Formula & Symmetry & Case & Theory & Remark & Result \\
\hline
Ag5In & R3m & Sn substituting for In, 1 in 4 & HSE06 hybrid DFT & doubtful & average DOS within approximately ±0.4 eV of the Fermi level 0.227 states/eV per atom \\
ordered Mg0.625Zn0.375O & P2/m, No. 10 & calcium at the magnesium position (Ca_{Mg}) (site 2 of 3), 1 out of 10 & HISS & - & theoretical largest energy gap near the Fermi level 5.756 eV; theoretical electronic gap between occupied and empty levels 5.756 eV \\
ordered InTe0.5S0.5 & - & free-standing 2D crystal & DFT (PBEsol) & doubtful & ionization energy 5.62 eV \\
ordered Hf0.5Ti1.5Mn & P4/mmm, No. 123 & (101) surface, 8.6 Å thick layer & MACE-MPA-0 (machine-learned potential) & - & surface formation energy 2.00 J m-2 \\
CaCuLaNi & Amm2, No. 38 & (110) surface, 5.7 Å thick layer & optPBE-vdW & - & theoretical band gap E_g 0.00 eV \\
B2In3Rh6Sn2 & P-62m, No. 189 & neutral rhodium vacancy (V_{Rh}), supercell size: 26 atoms & DFT (PBEsol) & - & average DOS within approximately ±0.4 eV of the Fermi level 0.368 states/eV per atom \\
In2Al3P2Sb3 & Cm & neutral O interstitial, 30-atom cell & r2SCAN meta-GGA & - & largest host-atom relaxation distance 0.444 Å \\
Cu2GeS2Se2Zn & Pmn2_1, No. 31 & (010) surface, 13.2 Å thick layer & vdW-DF3-opt1 & - & conduction band minimum below the vacuum level 4.51 eV \\